Computed values

| formula | space group | theory | result |
|---|---|---|---|
| BaAl₂Se₄ | No. 87 | r2SCAN+rVV10 | n-type DOS effective mass 0.77 mₑ; effective density of states in the conduction band at 300 K 1.7e+19 cm⁻³; energy difference between the first and second conduction bands 0.75 eV; hole effective mass mp* 1.3 mₑ; m*_DOS,h 4.4 mₑ; effective valence band density of states (300 K) 2.3e+20 cm⁻³ |
| La2AgAu6 | P-3m1 | r²SCAN | enthalpy of formation -0.60 eV atom⁻¹ |
| SnReF₆ | No. 225 | r²SCAN | closest Re–F contact distance 1.96 Å; closest Sn–F contact distance 2.38 Å |
| MgFeSi₂O₆ | No. 15 | r2SCAN+U | ΔE_hull 32 meV per atom; crystallographic density Dx 3.47 g cm⁻³ |
| CoPd₆Pt | No. 12 | r²SCAN | magnetic polarization J 0.45 T; spin polarization at the Fermi level -54 % |
| V6Au | R-3 | r²SCAN | V 3d orbital occupancy per atom 4.0; occupied V 3d band centre relative to EF -1.49 eV; Au 5d orbital occupancy per atom 9.5; occupied Au 5d band centre relative to EF -5.73 eV |
| RbKIn2Br4 | P2/m | r2SCAN + SOC | valence-band spin splitting 0.00 meV; α (VB spin splitting) 0.00 eV Å; spin-orbit-induced spin splitting in the conduction band 0.00 meV; SOC-induced spin-splitting parameter α (conduction band) 0.00 eV Å |
| Nd₂CoGe₂ | No. 12 | r²SCAN | Ge 4p orbital occupancy per atom 3.0; occupied Ge 4p band centre relative to EF -2.47 eV |
| ZrNbAg | No. 129 | r²SCAN | Zr 4d orbital occupancy per atom 3.1; occupied Zr 4d band centre relative to EF -1.71 eV; Nb 4d orbital occupancy per atom 4.3; occupied Nb 4d band centre relative to EF -1.57 eV; Ag 4d orbital occupancy per atom 9.7; occupied Ag 4d band centre relative to EF -5.35 eV |
| Mg4Rh2AgAu | R-3m | r²SCAN | D(EF) 0.43 per eV per atom |
| TlBe2F5 | C2/c | r²SCAN | Tl 6s orbital occupancy per atom 1.8; DOS-weighted average of E − E_VBM over occupied Tl 6s states -1.47 eV; Tl 6p orbital occupancy per atom 0.3; DOS-weighted average of E − E_VBM over occupied Tl 6p states -2.78 eV; F 2p orbital occupancy per atom 5.6; DOS-weighted average of E − E_VBM over occupied F 2p states -3.38 eV |
| La3IrPt2Ga3 | P-62m | r²SCAN | D(EF) 0.51 per eV per atom |
| W₃MoTe₂Se₆ | No. 156 | r2SCAN+rVV10 | V/N 21.8 Å³ per atom |
| Tl₂Cr₂TiSe₆ | No. 12 | HSE | theoretical smallest direct gap 0.98 eV; theoretical band gap with SOC 0.69 eV |
| BaNi₄Si₄ | No. 87 | r²SCAN | rigidity modulus 37.8 GPa; Young modulus 102 GPa; Poisson coefficient 0.35; crystallographic density Dx 5.88 g cm⁻³; hydrostatic bulk modulus 113 GPa; universal elastic anisotropy index 2.5 |
| CuZn2F6 | P21/c | r²SCAN | C11 142 GPa; C12 44.2 GPa; C13 60.5 GPa; C22 62.6 GPa; C23 56.1 GPa; C33 115 GPa |